Task: estimate the HSE06 result for substitutional zirconium on the antimony site (Zr_{Sb}) in orthorhombic antimony selenide (Pnma, #62) (on the 4c site with 5 Se neighbours at a mean 2.84 Å, with the pure elements as reservoirs) (remark: a hybrid suits this metal reservoir poorly; not checked against measurements).
Answer: E_form (E_F at midgap) -3.18 eV, q minimizing the formation energy E_f(q) at E_F = E_g/2 above the VBM 1 e, formation energy (charge +1, Fermi level at VBM) -3.90 eV and formation energy (charge -1, Fermi level at VBM) -1.59 eV

Task: estimate the r2SCAN+rVV10 with HSE06 band edges result for substitutional bismuth on the sulfur site (Bi_{S}) in 1T-hafnium disulfide (P-3m1, #164) (in the growth that favours it most, with chemical potentials relative to the elements of 0 eV for Bi and -1.85 eV for S) (remark: not checked against measurements).
Answer: E_form (E_F at midgap) 1.69 eV

Q: What does r2SCAN with HSE06 band edges give for substitutional cadmium on the gallium site (Cd_{Ga}) in AlGa3P4 (P-43m, #215) (an ordered alloy, with the pure elements as reservoirs) (remark: not checked against measurements)?
A: The E_form (E_F at midgap) is 1.08 eV and the q minimizing the formation energy E_f(q) at E_F = E_g/2 above the VBM is -1 e.

Q: What does HSE06 give for substitutional lead on the gallium site (Pb_{Ga}) in AlGa7As8 (F-43m, #216) (an ordered alloy, on the 4a site with 4 As neighbours at a mean 2.46 Å, with the pure elements as reservoirs) (remark: not checked against measurements)?
A: The E_form (E_F at midgap) is 1.73 eV, the q minimizing the formation energy E_f(q) at E_F = E_g/2 above the VBM is 1 e, the formation energy (charge +1, Fermi level at VBM) is 0.99 eV and the formation energy (charge 0, Fermi level at VBM) is 2.39 eV.

Task: estimate the r2SCAN with HSE06 band edges result for P on Ga's site in luzonite Ga3AlAs4 (P-43m) (an ordered alloy, with the pure elements as reservoirs) (remark: not checked against measurements).
Answer: E_form (E_F at midgap) 2.73 eV and q minimizing the formation energy E_f(q) at E_F = E_g/2 above the VBM 1 e

Task: estimate the HSE06 result for interstitial potassium (K_{i}) in Al2SbAs (P-4m2, #115) (an ordered alloy, with the pure elements as reservoirs) (remark: a lower state may be missing; not checked against measurements).
Answer: E_form (E_F at midgap) 1.82 eV, q minimizing the formation energy E_f(q) at E_F = E_g/2 above the VBM 1 e and formation energy (charge +1, Fermi level at VBM) 1.15 eV

Task: estimate the r2SCAN with HSE06 band edges result for substitutional chromium on the zirconium site (Cr_{Zr}) in zircon-type ZrSiO4 (with the pure elements as reservoirs) (remark: not checked against measurements).
Answer: E_form (E_F at midgap) 6.25 eV and q minimizing the formation energy E_f(q) at E_F = E_g/2 above the VBM -1 e

Q: What does r2SCAN with HSE06 band edges give for interstitial ruthenium (Ru_{i}) in Zn4SeS3 (P-43m, #215) (an ordered alloy, with the pure elements as reservoirs) (remark: a lower state may be missing; not checked against measurements)?
A: The E_form (E_F at midgap) is 3.50 eV and the q minimizing the formation energy E_f(q) at E_F = E_g/2 above the VBM is 1 e.

Q: What does r2SCAN with HSE06 band edges give for substitutional hafnium on the indium site (Hf_{In}) in Al3InP4 (P-43m, #215) (an ordered alloy, with the pure elements as reservoirs) (remark: not checked against measurements)?
A: The E_form (E_F at midgap) is -0.17 eV and the q minimizing the formation energy E_f(q) at E_F = E_g/2 above the VBM is 1 e.

Task: estimate the r2SCAN with HSE06 band edges result for substitutional cobalt on the aluminum site (Co_{Al}) in Al8SbAs7 (F-43m, #216) (an ordered alloy, on the 16e site with 3 As + 1 Sb neighbours at a mean 2.49 Å, with the pure elements as reservoirs) (remark: not checked against measurements).
Answer: E_form (E_F at midgap) 1.93 eV and q minimizing the formation energy E_f(q) at E_F = E_g/2 above the VBM -1 e

Q: What does rev-vdW-DF2 with HSE06 band edges give for substitutional gadolinium on the indium site (Gd_{In}) in Al3InAs4 (P-43m, #215) (an ordered alloy, with the pure elements as reservoirs) (remark: the guest's 4f shell is frozen; not checked against measurements)?
A: The E_form (E_F at midgap) is -0.50 eV and the q minimizing the formation energy E_f(q) at E_F = E_g/2 above the VBM is 0.00 e.

Task: estimate the rev-vdW-DF2 with HSE06 band edges result for Er on Ti's site in tetragonal PbTiO3 (P4mm) (with the pure elements as reservoirs) (remark: the guest's 4f shell is frozen; not checked against measurements).
Answer: E_form (E_F at midgap) 0.43 eV and q minimizing the formation energy E_f(q) at E_F = E_g/2 above the VBM -1 e

Q: What does r2SCAN with HSE06 band edges give for Sc on Zn's site in zinc-blende ZnSe (F-43m) (with the pure elements as reservoirs) (remark: not checked against measurements)?
A: The E_form (E_F at midgap) is -1.73 eV and the q minimizing the formation energy E_f(q) at E_F = E_g/2 above the VBM is 1 e.

Q: What does rev-vdW-DF2 with HSE06 band edges give for substitutional beryllium on the molybdenum site (Be_{Mo}) in 2H-molybdenum ditelluride (P6_3/mmc, #194) (with the pure elements as reservoirs) (remark: not converged with the cell's size; not checked against measurements)?
A: The E_form (E_F at midgap) is 2.75 eV and the q minimizing the formation energy E_f(q) at E_F = E_g/2 above the VBM is 0.00 e.

Task: estimate the rev-vdW-DF2 with HSE06 band edges result for interstitial Li in α-NbO2 (I41/a) (with the pure elements as reservoirs) (remark: a lower state may be missing; not checked against measurements).
Answer: E_form (E_F at midgap) -1.27 eV and q minimizing the formation energy E_f(q) at E_F = E_g/2 above the VBM 1 e

Q: What does r2SCAN with HSE06 band edges give for K on Y's site in YAG (Y3Al5O12) (Ia-3d) (with the pure elements as reservoirs) (remark: not checked against measurements)?
A: The E_form (E_F at midgap) is 7.47 eV and the q minimizing the formation energy E_f(q) at E_F = E_g/2 above the VBM is -2 e.